DFT results

When a two-dimensional (2D) nanosheet of Pb₄O₂SBr₂ (C2/m) (1-layer) is calculated with HSE12+SOC, the conduction-band effective mass is 0.36 m₀.